| formula | space group | system | method | remark | result |
|---|---|---|---|---|---|
| alpha-alumina | #167 | La_Al-Zn_Al associate, charge 0, spin 1/2, about C1 symmetry, nucleus: Al with 6 O at 1.80 to 1.98 Å, 1.97 Å from the atom with the most spin | PBEsol on HSE06 geometries | the isotropic part lacks core polarization | isotropic ²⁷Al hyperfine coupling a -12.3 MHz; axial ²⁷Al hyperfine coupling b (A∥ = a + 2b) 0.66 MHz |
| aqueous species VCl5(H2O)⁻ | - | geometry: octahedral, multiplicity: 2 | ωB97M-V/SMD//B3LYP-D4 with no outer waters | - | HOMO energy -9.673 eV; LUMO energy (may be a diffuse state) -2.130 eV; continuum solvation energy -215.4 kJ/mol; dipole moment (about the center of mass) 6.51 D |
| cubic BN (F-43m) with C on 6.25% of the B sites (5.3×10²¹ cm⁻³) | - | periodic array of neutral dopants, at the undoped r2SCAN lattice, site symmetry 3m, no spin-orbit coupling | r2SCAN meta-GGA | not checked against measurements; the valence band edge is ill-defined | shift on doping of the lowest level into which the valence band edge splits (minority spin) -1.275 eV; spectral weight of the lowest level into which the valence band edge splits (minority spin) 8 %; shift on doping of the second-lowest level into which the valence band edge splits (minority spin) -0.132 eV; spectral weight of the second-lowest level into which the valence band edge splits (minority spin) 64 %; shift on doping of the third-lowest level into which the valence band edge splits (minority spin) 0.719 eV; spectral weight of the third-lowest level into which the valence band edge splits (minority spin) 24 % |
| isolated slab of 6 cation layers cleaved from bulk rutile TiO2 (P42/mnm) along the (110) plane | - | dopants in the middle layers: 1 Y for Ti and 1 interstitial H in a bare 2×1 cell of 38 Å² | one-shot HSE06 on r2SCAN+rVV10 orbitals and geometries | not checked against measurements; one-shot gaps come out too wide in this compound; the k-mesh can miss a band edge | electron affinity (face with the higher vacuum level) 4.69 eV; electron affinity (face with the lower vacuum level) 4.25 eV; calculated band gap (counting any surface states) 3.7 eV |
| clean (100) surface of germanium with p(2×2) ordering of buckled dimers | - | reacted SiI4 (split into I2Si (on Ge) and 2 × I (on Ge)), adsorption density 0.78 nm⁻² | r2SCAN on r2SCAN+rVV10 geometries | other products may be lower | shift of the vacuum level by the adsorbate (relative to the adsorbate-free surface) 0.25 eV |
| bare GaN(10-10) surface | - | F atom (in F5W; bonded to W; F-W 1.83 Å; one of 3 alike) of the adsorbed product of the step WF6 → WF5* + F*, adsorption density 1.01 nm⁻² | PBEsol ΔSCF on r2SCAN+rVV10 geometries | its lab check passed, but had no case like this; the product may have lower forms; less sure, as electrons probably drifted into a level that the hole pulls down | core-level F 1s binding energy (from the vacuum level of the adsorbate-free surface, calibrated to one measured line) 690.47 eV |
| amorphous In-Ga-Zn-O (In:Ga:Zn = 4:1:1) | - | Zn atom (bonded to 5 O; 2.55 Å from the defect) at interstitial H (charge +1; as a hydroxyl; nearest metals In at 2.5 Å, Zn at 2.5 Å, In at 2.6 Å, In at 2.8 Å and In at 3.0 Å) | r2SCAN meta-GGA | not checked against measurements; a learned potential made the glass; without the cell's charged background, about 0.2 eV higher per unit of positive charge; with the core hole its sign may differ | initial-state Zn 1s binding-energy shift (relative to its element's mean in the defect-free film) -0.04 eV; initial-state Zn 1s binding-energy shift (relative to the same atom without the defect) 0.23 eV |
| Ge–O bond-breaking reaction in aqueous OH⁻ etching of SiGe oxide, modeled by the Ge(OH)3-OSiH3 cluster | - | explicit solvation by 2 further H2O, 1 mol dm⁻³ etchant, by an associative mechanism | ωB97M-V/C-PCM//B3LYP-D4 | this method missed its lab check; the change with temperature is unreliable | log10 of the Eyring rate per bond in s⁻¹ (80 °C, 1 mol/L of etchant) 8.5 |
| aqueous equilibrium [Sc(H2O)7]³⁺ + Br⁻ ⇌ [ScBr(H2O)5]²⁺ + 2 H2O | - | - | r2SCAN-D4/SMD//B3LYP-D4 with 12 explicit outer waters | the same calculation in ωB97M-V/SMD missed its lab check; the method's mean absolute error on like measurements is 2.9 log units; a species may have a lower form | log10 of the binding constant at 25 °C 0.9 |
| bare Al(111) | - | F atom (bonded to Mo; F-Mo 1.86 Å; one of 2 alike) of intact adsorbed MoF6, coverage 0.91 per nm² | r2SCAN ΔSCF on r2SCAN+rVV10 geometries | not checked against measurements; at best metastable, as a reacted form is lower; a charge-transfer final state, so the main line may lie higher | core-level F 1s binding-energy shift (relative to F bonded to Mo in gaseous MoF6, after adding the adsorbate-free surface's work function) -5.54 eV; final-state (screening) part of the F 1s shift (relative to F bonded to Mo in gaseous MoF6, after adding the adsorbate-free surface's work function) -2.52 eV |
| the reaction Mo((CH3)3CN)2(N(CH3)2)2* → Mo(CH3C(CH2)(CH3)N)((CH3)3CN)(N(CH3)2)2* + H* on Mo(321) precovered with 16.2 B per nm² | - | 1.67 nm² cell | harmonic transition-state theory on RPBE//rev-vdW-DF2 | the barrier may be far too high, as the path may not begin at the reactant's lowest pose; may be too fast, as any rise to the separated fragments isn't counted | log10 of the reaction probability per collision from the gas (300 °C) -16.5 |
| a-InGaO (In:Ga = 1:2) | - | In atom (neighbours O at 2.07, 2.09, 2.15, 2.20 and 2.23 Å; nearest metal Ga at 3.18 Å), melt-quench model no. 4, without defects | HSE06 ΔSCF on r2SCAN geometries | not checked against measurements; a learned potential made the glass | core-level In 3d binding-energy shift (relative to its element's mean in the defect-free film) 0.01 eV |